{"formula": "Zr2CaBaO6", "sg": "P4/mmm", "xc": "r²SCAN", "ab-plane hole mass [m_e]": 2.1, "effective hole mass along the crystallographic c axis [m_e]": 1.8}